First-principles data

C6H6 adsorbed on Ru(10-15) | detailed balance with unit sticking on rev-vdW-DF2 (remark: this method missed its lab check on binding energies) | log10 of the desorption rate constant in s⁻¹ (200 °C): -10.4 | log10 of the desorption rate constant in s⁻¹ (300 °C): -5.7 | log10 of the desorption rate constant in s⁻¹ (400 °C): -2.5
SiCl3I adsorbed on Si-terminated C54-TiSi2(111) | detailed balance with unit sticking on optB88-vdW//rev-vdW-DF2 (remark: the same calculation in rev-vdW-DF2 missed its lab check on binding energies) | log10 of the desorption rate constant in s⁻¹ (200 °C): 11.2 | log10 of the desorption rate constant in s⁻¹ (300 °C): 12.1 | log10 of the desorption rate constant in s⁻¹ (400 °C): 12.6
O<sub>3</sub> on the (111) surface of iridium | detailed balance with unit sticking on RPBE//rev-vdW-DF2 (remark: the same calculation in rev-vdW-DF2 missed its lab check on binding energies; some starts fell apart, so it may be short-lived) | log10 of the desorption rate constant in s⁻¹ (200 °C): -1.5 | log10 of the desorption rate constant in s⁻¹ (300 °C): 1.6 | log10 of the desorption rate constant in s⁻¹ (400 °C): 3.7
N(CH<sub>3</sub>)<sub>3</sub> on the (111) surface of nickel | detailed balance with unit sticking on optB88-vdW//rev-vdW-DF2 (remark: the same calculation in rev-vdW-DF2 missed its lab check on binding energies) | log10 of the desorption rate constant in s⁻¹ (200 °C): 5.0 | log10 of the desorption rate constant in s⁻¹ (300 °C): 7.0 | log10 of the desorption rate constant in s⁻¹ (400 °C): 8.4